DFT results

We ran DFT (PBE) on tetragonal NiCuAl₂ (space group P4/mmm) and found that its c13 is 118.8 GPa, its c33 is 168.5 GPa and its c44 is 105.5 GPa.